Compound  Space group  Functional  Result
PbVP₂O₈  C2/m  r2SCAN+U  mean net atomic charge of Pb from Bader analysis 1.59 e; mean net atomic charge of V from Bader analysis 2.33 e; mean net atomic charge of P from Bader analysis 3.88 e; mean net atomic charge of O from Bader analysis -1.46 e
VMn₂O₉  P2₁  r2SCAN+U+rVV10  mean net atomic charge of Mn from Bader analysis 2.09 e; mean net atomic charge of V from Bader analysis 2.32 e; mean net atomic charge of O from Bader analysis -0.72 e
Ni2SbTe  P-6m2  r2SCAN  mean net atomic charge of Ni from Bader analysis -0.05 e; mean net atomic charge of Sb from Bader analysis 0.25 e; mean net atomic charge of Te from Bader analysis -0.14 e
ThCaCs₂Te₄  P2/m  r2SCAN+rVV10  mean net atomic charge of Cs from Bader analysis 0.76 e; mean net atomic charge of Ca from Bader analysis 1.48 e; mean net atomic charge of Th from Bader analysis 2.08 e; mean net atomic charge of Te from Bader analysis -1.27 e
IrLaCa₃  C2/m  r2SCAN  mean net atomic charge of Ca from Bader analysis 0.99 e; mean net atomic charge of La from Bader analysis 0.13 e; mean net atomic charge of Ir from Bader analysis -3.10 e
Y2Ru3Ga  R-3m  r2SCAN  mean net atomic charge of Y from Bader analysis 1.57 e; mean net atomic charge of Ru from Bader analysis -0.96 e; mean net atomic charge of Ga from Bader analysis -0.24 e
VNb₂B₂  P4/mbm  r2SCAN  mean net atomic charge of Nb from Bader analysis 1.02 e; mean net atomic charge of V from Bader analysis 0.67 e; mean net atomic charge of B from Bader analysis -1.36 e
Zr10Si7  P-31m  r2SCAN  mean net atomic charge of Zr from Bader analysis 1.25 e; mean net atomic charge of Si from Bader analysis -1.79 e
C₁₀H₁₂N₂OS₂  P1̄  r2SCAN+rVV10  mean net atomic charge of C from Bader analysis 0.15 e; mean net atomic charge of H from Bader analysis 0.09 e; mean net atomic charge of O from Bader analysis -1.16 e; mean net atomic charge of N from Bader analysis -0.83 e; mean net atomic charge of S from Bader analysis 0.10 e
LuPtAl  Pnma  r2SCAN  mean net atomic charge of Lu from Bader analysis 1.67 e; mean net atomic charge of Pt from Bader analysis -3.27 e; mean net atomic charge of Al from Bader analysis 1.60 e
Zn2In2O5  P63/mmc  r2SCAN  mean net atomic charge of Zn from Bader analysis 1.29 e; mean net atomic charge of In from Bader analysis 1.94 e; mean net atomic charge of O from Bader analysis -1.29 e
Ni₃La₄Si  Pmm2  r2SCAN  mean net atomic charge of La from Bader analysis 1.10 e; mean net atomic charge of Ni from Bader analysis -1.06 e; mean net atomic charge of Si from Bader analysis -1.21 e
ZnAuNb₄C₂  P6̄m2  r2SCAN  mean net atomic charge of Nb from Bader analysis 1.37 e; mean net atomic charge of Au from Bader analysis -1.04 e; mean net atomic charge of Zn from Bader analysis -0.63 e; mean net atomic charge of C from Bader analysis -1.91 e
TaCr₂LaBa₂O₈  P4/mmm  r2SCAN+U  mean net atomic charge of Ba from Bader analysis 1.58 e; mean net atomic charge of La from Bader analysis 2.03 e; mean net atomic charge of Cr from Bader analysis 1.38 e; mean net atomic charge of Ta from Bader analysis 2.99 e; mean net atomic charge of O from Bader analysis -1.37 e
Pt₅Ir₄Rh₄  I4/m  r2SCAN  mean net atomic charge of Rh from Bader analysis 0.18 e; mean net atomic charge of Ir from Bader analysis 0.03 e; mean net atomic charge of Pt from Bader analysis -0.17 e
Pt₉CaBa₂  R3̄m  r2SCAN  mean net atomic charge of Ba from Bader analysis 1.25 e; mean net atomic charge of Ca from Bader analysis 1.52 e; mean net atomic charge of Pt from Bader analysis -0.45 e
Mg₅ScCa₄  P4/mmm  r2SCAN  mean net atomic charge of Ca from Bader analysis 1.19 e; mean net atomic charge of Sc from Bader analysis 0.77 e; mean net atomic charge of Mg from Bader analysis -1.11 e
C16H10ClCuN5O  P-1  r2SCAN+rVV10  mean net atomic charge of Cu from Bader analysis 1.11 e; mean net atomic charge of C from Bader analysis 0.18 e; mean net atomic charge of O from Bader analysis -1.19 e; mean net atomic charge of N from Bader analysis -0.67 e; mean net atomic charge of H from Bader analysis 0.09 e; mean net atomic charge of Cl from Bader analysis -0.28 e
NpBa₃KS₆  R3̄c  r2SCAN+rVV10  mean net atomic charge of K from Bader analysis 0.79 e; mean net atomic charge of Ba from Bader analysis 1.50 e; mean net atomic charge of Np from Bader analysis 2.00 e; mean net atomic charge of S from Bader analysis -1.21 e
HgKCsO₂  I4mm  r2SCAN  mean net atomic charge of Cs from Bader analysis 0.81 e; mean net atomic charge of K from Bader analysis 0.85 e; mean net atomic charge of Hg from Bader analysis 0.65 e; mean net atomic charge of O from Bader analysis -1.16 e
C₁₂H₂₂N₄O₁₀  P1̄  r2SCAN+rVV10  mean net atomic charge of C from Bader analysis 0.79 e; mean net atomic charge of H from Bader analysis 0.39 e; mean net atomic charge of O from Bader analysis -1.26 e; mean net atomic charge of N from Bader analysis -1.37 e
NiSiSe  Pca21  r2SCAN  mean net atomic charge of Ni from Bader analysis -0.21 e; mean net atomic charge of Si from Bader analysis 0.88 e; mean net atomic charge of Se from Bader analysis -0.67 e
UBiBa₂S₆  C2/m  r2SCAN+rVV10  mean net atomic charge of Ba from Bader analysis 1.54 e; mean net atomic charge of Bi from Bader analysis 1.45 e; mean net atomic charge of U from Bader analysis 2.14 e; mean net atomic charge of S from Bader analysis -1.11 e
Ag₂SbO₄  P4₁22  r2SCAN  mean net atomic charge of Ag from Bader analysis 0.85 e; mean net atomic charge of Sb from Bader analysis 2.98 e; mean net atomic charge of O from Bader analysis -1.17 e